Computed values

cubic double perovskite barium zinc tungstate / RS-DDH / calculated min. direct gap: 4.887 eV
monoclinic Co2Cu3Pt3 (space group Pm, #6) / PBEsol+DMFT / largest persistent d-electron local moment in the paramagnet: 1.580 Bohr magnetons / maximum short-time (τ = 0) d-shell moment: 1.864 Bohr magnetons / effective mass enhancement: 4.145
orthorhombic RuCo2NiIrAl5 (space group Amm2, #38) / r2SCAN / ΔHf: -0.72 eV per atom
half-Heusler HfPtPb (space group F-43m) / GLLB-SC / hole conductivity effective mass (directional harmonic mean): 0.237 m_0
rhombohedral MnCr2TiSe6 (space group R3, #146) / PET-OMat-S (machine-learned potential) (remark: without LO-TO splitting) / highest-frequency Γ mode without LO–TO splitting: 251 cm-1
tetragonal LuAgOSe (space group P4/nmm, #129) / SevenNet-l3i5 (machine-learned potential) / lowest Γ-point phonon frequency excluding acoustic modes (imaginary reported as negative): 12.62 cm-1
orthorhombic Sr2La2CuAgO8 (space group Amm2, #38) / r2SCAN / volume per atom: 13.9 Å3/atom
Cu3AuSn6 (space group R-3m) / BLYP / near-Fermi-level density of states (DOS, window half-width ≈ 0.2 eV): 0.425 states/eV per atom
Ta2FeIr2NiZn2 (space group P-4m2) / r2SCAN (remark: doubtful: it relaxed to a cell whose proportions differ from the given one's by over 8%) / near-Fermi-level density of states (DOS, window half-width ≈ 0.2 eV): 0.508 states/eV per atom
rhombohedral Mg5SSeTe3 (space group R3m, #160), -1.2% axial strain in the [1-100] direction / PBEsol / hole conductivity effective mass (directional harmonic mean): 0.492 m_0 / E(ε) − E(0): 0.516 meV/atom / tension-positive uniaxial stress: -0.449 GPa
orthorhombic Rb2PdBrCl2I (space group Amm2, #38) / PBEsol / effective mass of electrons: 0.68 m_0
HfNbCrN3 (space group C2/m) / MS-PBEl (remark: not the ground state) / net spin moment: 0.39 μB/atom
tetragonal Ce2ZnNiN (space group P4/mmm, #123) / MACE-MPA-0 (machine-learned potential) / lowest Γ-point phonon frequency excluding acoustic modes (imaginary reported as negative): -65.98 cm-1
rhombohedral SrPdSb2O6 (space group R3, #146) / PBEsol / ΔHf: -1.32 eV per atom
tetragonal Bi2OTe2 (space group P4/nmm, #129), P = 2 GPa / HSE12s / calculated min. direct gap: 1.038 eV
monoclinic NaCuIn2Se4 (space group C2, #5) / r2SCAN / volume per atom: 27.3 Å3/atom